Simulation summary

We ran r2SCAN with HSE06 band edges on a Tm substitutional on Ga in chalcopyrite Ga0.5Al0.5As (I-42d, No. 122) (in the growth limit that most favours this defect) and found that its formation energy with Fermi level in mid gap is 1.96 eV.
We ran r2SCAN with HSE06 band edges on a Ca-on-Sr antisite defect (Ca(Sr)) in ordered Sr0.5Ca1.5Ge (Pmc21) (in the growth limit that most favours this defect) and found that its formation energy with Fermi level in mid gap is -0.01 eV.
When Li on Mg's site in Na2MgSi5O12 (P2/c) (in the growth that favours it most) is calculated with r2SCAN with HSE06 band edges, the formation energy with Fermi level in mid gap is 0.06 eV.
When a Te-site vacancy (V(Te)) in Ga2TeSe2 (I41md) (in the growth limit that most favours this defect) is calculated with r2SCAN+rVV10 with HSE06 band edges (remark: further charges may be stable), the formation energy with Fermi level in mid gap is 2.06 eV.
When Ge at the P position (Ge(P)) in monoclinic zinc diphosphide (Wyckoff position 4e (0.08, 0.74, 0.89), at the chemical potential limit most favorable to the defect) is calculated with r2SCAN with HSE06 band edges (remark: further charges may be stable), the formation energy with Fermi level in mid gap is 0.90 eV.
We ran r2SCAN+rVV10 with HSE06 band edges on Sn vacancy in SnGeS3 (P21/c) (in the growth that favours it most) (remark: further charges may be stable) and found that its formation energy with Fermi level in mid gap is 0.18 eV.
We ran r2SCAN with HSE06 band edges on Nd on Ag's site in AgZnVO4 (I-4) (in equilibrium with the phases into which the crystal would decompose) (remark: further charges may be stable) and found that its formation energy with Fermi level in mid gap is 3.00 eV.
When Ga at the Ge position (Ga(Ge)) in Ge3TeSe2 (P3m1) (1c (2/3, 1/3, 0.68), at the chemical potentials most favorable to the defect) is calculated with r2SCAN+rVV10 with HSE06 band edges, the formation energy with Fermi level in mid gap is 0.51 eV.